Calculated properties

Task: estimate the RPBE result for silicon (Si) (Fd$\bar{3}$m, No. 227) (compression ∥ [111], all other σ$_{ij}$ = 0) (remark: not checked against measurements).
Answer: compressive σ$_{ideal}$ (Cauchy stress, first peak) 25.0 GPa and compressive engineering strain at peak stress 18 %

Task: estimate the RPBE result for ruthenium metal (Ru) (P6$_{3}$/mmc, No. 194) (compression ∥ [10$\bar{1}$0], all other σ$_{ij}$ = 0) (remark: not checked against measurements; in r2SCAN an instability sets in before the peak).
Answer: compressive σ$_{ideal}$ (Cauchy stress, first peak) 60.4 GPa and compressive engineering strain at peak stress 12 %